Simulation summary

At the r2SCAN+rVV10 level, C10H12Cl2CuN4O2 [P-1] shows a shortest O–H distance of 0.98 angstrom, a shortest C–H distance of 1.08 angstrom, a first-neighbor distance r(N–N) of 1.26 angstrom, a shortest C–N distance of 1.33 angstrom, a shortest Cu–O distance of 1.95 angstrom and a shortest H–Cl distance of 2.15 angstrom.
At the r2SCAN level, InIrCoZr [F-43m, #216] shows a shortest Co–In distance of 2.78 angstrom, a shortest Ir–In distance of 2.78 angstrom and a shortest Zr–Co distance of 2.78 angstrom.
At the r2SCAN level, AgInSe2 [R-3m] shows a shortest In–Se distance of 2.78 angstrom and a shortest Ag–Se distance of 2.87 angstrom.
At the r2SCAN+rVV10 level, Bi2Ir [C2/m, #12] shows a shortest Ir–Bi distance of 2.71 angstrom.
At the r2SCAN+U level, CrTa3P6O24 [R3, #146] shows a shortest P–O distance of 1.49 angstrom, a shortest Ta–O distance of 1.94 angstrom and a shortest Cr–O distance of 1.97 angstrom.
At the r2SCAN+rVV10 level, BiS2 [P2_1, #4] shows a first-neighbor distance r(S–S) of 2.06 angstrom and a shortest Bi–S distance of 2.60 angstrom.
According to r2SCAN, chalcopyrite AlAgS2 has a shortest Al–S distance of 2.26 angstrom and a shortest Ag–S distance of 2.57 angstrom.
At the r2SCAN level, Hf5NbC6 [C2/m] shows a shortest Nb–C distance of 2.28 angstrom and a shortest Hf–C distance of 2.30 angstrom.
At the r2SCAN+rVV10 level, PuSbI6 [C2, #5] shows a shortest Sb–I distance of 3.03 angstrom and a shortest Pu–I distance of 3.09 angstrom.
At the r2SCAN level, WAcTmO6 [P312, #149] shows a shortest W–O distance of 1.93 angstrom, a shortest Tm–O distance of 2.19 angstrom and a shortest Ac–O distance of 2.54 angstrom.
According to r2SCAN, V3IrO9 [C2/c, #15] has a shortest V–O distance of 1.67 angstrom and a shortest Ir–O distance of 1.97 angstrom.
At the r2SCAN level, InBiO2 [P6_3/mmc, #194] shows a shortest In–O distance of 2.21 angstrom and a shortest Bi–O distance of 2.38 angstrom.
According to r2SCAN+rVV10, GaInS3 [Cmc2_1, #36] has a shortest Ga–S distance of 2.23 angstrom and a shortest In–S distance of 2.54 angstrom.
At the r2SCAN+rVV10 level, PaTl2KBr8 [P2/m, #10] shows a shortest Pa–Br distance of 2.70 angstrom, a shortest Tl–Br distance of 3.02 angstrom and a shortest K–Br distance of 3.17 angstrom.
At the r2SCAN level, perovskite InBiO3 [Pna2_1, #33] shows a shortest In–O distance of 2.14 angstrom and a shortest Bi–O distance of 2.19 angstrom.
According to r2SCAN+rVV10, InAgTeSe [I2_12_12_1, #24] has a shortest In–Se distance of 2.62 angstrom, a shortest Ag–Se distance of 2.66 angstrom and a shortest Ag–Te distance of 2.77 angstrom.
According to r2SCAN+rVV10, RhGeS3 [C2/m, #12] has a shortest Ge–S distance of 2.21 angstrom and a shortest Rh–S distance of 2.34 angstrom.
At the r2SCAN level, In4GeS4 [Pa-3, #205] shows a shortest In–S distance of 2.49 angstrom and a shortest In–Ge distance of 2.62 angstrom.
At the r2SCAN+rVV10 level, tellurobismuthite (Bi2Te3) shows a shortest Bi–Te distance of 3.06 angstrom.
At the r2SCAN level, RuSrO3 [R-3c, #167] shows a shortest Ru–O distance of 1.99 angstrom and a shortest Sr–O distance of 2.50 angstrom.
At the r2SCAN level, RuMgSr2O6 [C2/m, #12] shows a shortest Ru–O distance of 1.91 angstrom, a shortest Mg–O distance of 2.03 angstrom and a shortest Sr–O distance of 2.58 angstrom.
According to r2SCAN, Ti4HfN4 [I4/m, #87] has a shortest Ti–N distance of 2.06 angstrom and a shortest Hf–N distance of 2.20 angstrom.
According to r2SCAN, In4Sn3O12 [P1] has a shortest Sn–O distance of 2.02 angstrom and a shortest In–O distance of 2.09 angstrom.
At the r2SCAN level, Ag2BaGeS4 [I-42m, #121] shows a shortest Ge–S distance of 2.22 angstrom, a shortest Ag–S distance of 2.60 angstrom and a shortest Ba–S distance of 3.26 angstrom.
At the r2SCAN+rVV10 level, NpHg2O4 [P-1, #2] shows a shortest Np–O distance of 1.99 angstrom and a shortest Hg–O distance of 2.14 angstrom.
At the r2SCAN level, ordered Sc3.5Ga1.5N [Cmmm, #65] shows a shortest Sc–N distance of 2.14 angstrom and a shortest Sc–Ga distance of 2.92 angstrom.
According to r2SCAN+U, W2Y5O12 [C2/m, #12] has a shortest W–O distance of 1.93 angstrom and a shortest Y–O distance of 2.21 angstrom.
At the r2SCAN level, Gd2GeO5 [P2_1/c, #14] shows a shortest Ge–O distance of 1.71 angstrom and a shortest Gd–O distance of 2.27 angstrom.
At the r2SCAN+rVV10 level, Te3SeO8 [P-1, #2] shows a shortest Se–O distance of 1.70 angstrom and a shortest Te–O distance of 1.90 angstrom.
At the r2SCAN+rVV10 level, Zr3CrSe8 [R-3m, #166] shows a shortest Cr–Se distance of 2.57 angstrom and a shortest Zr–Se distance of 2.68 angstrom.
At the r2SCAN level, Zr8N5 [P-4m2, #115] shows a shortest Zr–N distance of 2.18 angstrom.
At the r2SCAN+rVV10 level, C5H3CoN8NaO2 [C2/c, #15] shows a shortest C–H distance of 1.08 angstrom, a first-neighbor distance r(N–N) of 1.15 angstrom, a shortest C–O distance of 1.24 angstrom, a shortest C–N distance of 1.33 angstrom, a shortest Co–O distance of 2.02 angstrom and a shortest Na–O distance of 2.26 angstrom.